Simulation summary

trigonal ordered Si₀.₅Sn₀.₅ [P3m1], (112̄0) in-plane biaxial strain of +2%
functional: GFN1-xTB (tight binding)
mean atomic volume: 27.8 Å³/atom

Ga4SbP3 [P-43m], on the lattice of Al4SbP3
functional: GGA-PBEsol
incompressibility: 69 GPa

L10 NiFe [P4/mmm], +1% biaxial strain in the (001) plane, other dimensions held
functional: PET-OMat-S (machine-learned potential)
remark: without LO-TO splitting
highest phonon wavenumber at q = 0 (without LO–TO splitting): 272 cm^-1

trigonal Sr₃Nb₂TiO₉ [P3̄m1]
functional: SevenNet-l3i5 (machine-learned potential)
mean atomic volume: 13.2 Å³/atom

trigonal In₃Al₃N₄Sb₂ [P3m1]
functional: rev-vdW-DF2
calculated energy gap: 0.00 eV

monoclinic Sn₂Ge₅Si₅ [Pm]
functional: MACE-MPA-0 (machine-learned potential)
lowest optical phonon frequency at Γ (imaginary shown as negative): 60.63 cm^-1

orthorhombic TaW₄Mo₃ [Cmmm]
functional: PET-MAD-S 1.6 (machine-learned potential)
heat of formation: -0.03 eV per atom

trigonal Ti₂Nb₃VN₆ [P3m1]
functional: SevenNet-l3i5 (machine-learned potential)
C44: 110.1 GPa

hexagonal Ge₃Hf₃N₈ [P6̄]
functional: GGA-PBE
total (electronic + ionic) dielectric constant: 10.8

monoclinic ordered MgSe₀.₂₅Te₀.₇₅ [Pm]
functional: GGA-PBEsol
mean atomic volume: 31.4 Å³/atom

orthorhombic Ga₂AlSb₃ [Imm2]
functional: HSE
calculated smallest valence-to-conduction band gap at the same k-point: 1.300 eV

CuGaOSe [R3m]
functional: r²SCAN
N(E) within ~0.2 eV of E_F: 0.363 states/eV per atom
average band velocity magnitude at E_F: 3.101 10⁵ m/s